formula; space group; system; method; remark; result; measured
ZrHfO4; Pc; Sc replacing Hf neighboring an interstitial H atom, net magnetization 1 μB (q = +1), 0 μB (q = 0), metastable geometry for q = +1; HISS; "the host itself traps this carrier about as well; this method missed its lab check"; "ε(1+/0) − E_v 1.03 eV; E_c − ε(1+/0) 5.47 eV"; -
anatase (TiO2); -; N replacing O, overall spin moment 1 μB when the defect charge is 0, 0 μB when it is -1; DD-r2SCAN; one charge is never the lowest (negative U); "ε(0/1-) − E_v 1.92 eV; E_c − ε(0/1-) 2.05 eV"; TiO2 (phase not stated): defect level above the valence band 750 meV, or 0.75 eV (for N, acceptor, N 2p states)